Simulation summary

β-Si₃N₄ in P6₃/m, Mg-on-Si substitution next to a P-on-Si substitution, charge 0, C1 symmetry / r2SCAN / d_min(P–N) at the defect: 1.566 Å / total spin magnetic moment: 1 Bohr magnetons